Simulation summary

rock-salt MgO with 4 Be for Mg in 16 formula units, one quasi-random cell, (001) film at +2% biaxial strain, space group P1, pseudocubic axes a ≤ b
functional: LDA
remark: not checked against measurements; includes local shifts around the defects
mean Mg polar displacement along the a axis: 0.056 angstrom
mean Mg polar displacement ⟨ub⟩: 0.058 angstrom
average polar shift of Mg in the c direction: 0.060 angstrom
P_ionic from formal oxidation states: 51.9 μC/cm²